orthorhombic cerium cobalt phosphide Ce3Co8P6 (Cmmm, orthorhombic) | r2SCAN | largest atomic moment: 1.75 μB | magnetisation: 0.07 T | size of the spin polarisation at Fermi level: 25 %
hexagonal barium iron oxide BaFe4O7 (P63/m, hexagonal) | r2SCAN+U | largest atomic moment: 3.95 μB | magnetisation: 0.00 T | lead of parallel spins over the best other order: -281 meV per magnetic atom
monoclinic potassium iron gallium oxide K2FeGaO4 (Pc, monoclinic) | r2SCAN+U | largest atomic moment: 3.78 μB | magnetisation: 0.00 T | lead of parallel spins over the best other order: -7 meV per magnetic atom
tetragonal sodium iron fluoride NaFe2F6 (P42nm, tetragonal) | r2SCAN+U | largest atomic moment: 4.08 μB | magnetisation: 0.10 T | lead of parallel spins over the best other order: -43 meV per magnetic atom